First-principles data

## clean W(110), reaction Mo(NtBu)2(NMe2)2 → Mo(NtBu)2(NMe2)* + NMe2* (Mo(NtBu)2(NMe2)2 = bis(tert-butylimido)bis(dimethylamido)molybdenum) at a full inhibitor layer of butanethiol (bound by BuSH → C4H9S* + ½ H2; 6.1 per nm²), cell footprint 1.48 nm², gas pressure set to 10 Pa
transition-state theory on optB88-vdW//r²SCAN+rVV10 results
remark: not checked against measurements; a surface atom is drawn up, over an unknown barrier; from a constrained structure, not a true saddle; with estimated vibrations
decadic logarithm of the rate coefficient in s⁻¹ for reaction out of the adsorbed state at 250 °C: -78.4